DFT results

PBE0-D3(BJ) predicts that gaseous Co(acac)(C4H6) (C4H6: butadiene, acac: acetylacetonato) (remark: a ground state's spin is unsure) has a shortest Co-O distance, centre to ligand of 1.887 Å, a longest Co–O distance from central atom to ligand of 1.982 Å, a shortest Co-C distance, centre to ligand of 2.070 Å, a longest Co–C distance from central atom to ligand of 2.147 Å, an intrinsic atomic orbital partial charge on the central cobalt of 1.12 e and a net Bader charge on the Co center of 1.05 e.

ωB97X-D3(BJ) gives gaseous Co(O2CH)⁻ (quartet, rearranged, anion of: (formato)cobalt) a closest Co-O distance of 2.007 Å.

ωB97X-D3(BJ) gives gaseous CoO(OH)2⁻ (quintet, anion of: dihydroxooxocobalt) a shortest distance from the central cobalt atom to a ligand oxygen atom of 1.663 Å, a longest center-to-ligand Co–O distance of 1.867 Å, a smallest oxygen–cobalt–oxygen angle of 118 degrees and a largest O–Co–O bond angle of 121 degrees.

ωB97X-D3(BJ) gives gaseous Co(O2CH)2⁻ (triplet, rearranged, anion of: bis(formato)cobalt) a closest Co-O distance of 1.913 Å.

PBE0-D3(BJ) gives gaseous Co(mmp)2 (mmp: 1-methoxy-2-methyl-2-propoxo) (remark: a ground state's spin is unsure) a shortest Co-O distance, centre to ligand of 1.847 Å, a longest Co–O distance from central atom to ligand of 2.119 Å, an intrinsic atomic orbital partial charge on the central cobalt of 1.26 e and a net Bader charge on the Co center of 1.31 e.